When the (101) face of Mg7Sn (space group I4/mmm, no. 139) (Mg-terminated, with Sn beneath) is calculated with r2SCAN, the WF is 3.73 eV. We ran r²SCAN+rVV10 on the (10-10) face of La2PdSb2 (space group P63mc, no. 186) (terminated by Sb (out of La2Sb), with 2 La (out of La2Sb) and Pd2Sb2 beneath) and found that its WF is 3.93 eV. We ran r2SCAN on the (101) surface of ScTiCu4Ga2 (space group P4/mmm) (ending in Cu over 2 Ga) and found that its WF is 4.28 eV. When the (001) face of ErIrGe2 (space group Immm, no. 71) (terminated by 2 Ge, with 2 Ir beneath) is calculated with r2SCAN, the WF is 4.70 eV. We ran r2SCAN on the (01-15) surface of AuGaO2 (space group R-3m) (ending in half a plane of Au over O) and found that its WF is 5.15 eV. We ran r2SCAN on the (101) face of Ta3Ge (space group I-4, no. 82) (Ta-terminated, with Ta and Ta beneath) and found that its WF is 3.78 eV. We ran r2SCAN on the (10-11) face of Y10Sn3Sb3 (space group P-62m, no. 189) (terminated by 2 Y, with Sn beneath) and found that its WF is 2.97 eV. We ran r2SCAN on the (110) face of η-Nb3Fe3N (Fe-terminated, with 2 Nb beneath) and found that its WF is 3.80 eV. When the (110) face of Fe7Pt (space group Im-3m, no. 229) (Fe3Pt-terminated, with 4 Fe beneath) is calculated with r2SCAN, the WF is 4.84 eV. We ran r2SCAN on the (110) face of Nb5Pd4P4 (space group I4/m, no. 87) (Pd-terminated, with NbP beneath) and found that its WF is 4.12 eV. When the (111) face of La3Os2O10 (space group C2/m, no. 12) (terminated by half a plane of O, with O, O, La, OsO, O and O beneath) is calculated with r2SCAN, the WF is 5.10 eV. We ran r2SCAN on the (110) face of Lu2Ru2O7 (space group Fd-3m, no. 227) (terminated by half a plane of O, with half a plane of LuRu, half a plane of O and LuRuO3 beneath) and found that its WF is 4.50 eV. When the (110) face of Ca5Zn3 (space group I4/mcm, no. 140) (terminated by 2 Ca, with Ca2Zn2 beneath) is calculated with r2SCAN, the WF is 2.95 eV. We ran r2SCAN on the (100) surface of Mg2VRh5B2 (space group P4/mbm) (ending in Mg over Rh) and found that its WF is 4.17 eV. When the (001) face of La2Pd4InGa3 (space group P-4m2, no. 115) (Ga-terminated, with 2 Pd beneath) is calculated with r2SCAN, the WF is 4.46 eV. We ran r2SCAN on the (10-11) surface of Zr3Al3C5 (space group P63/mmc) (ending in Zr over Zr and C) and found that its WF is 3.90 eV.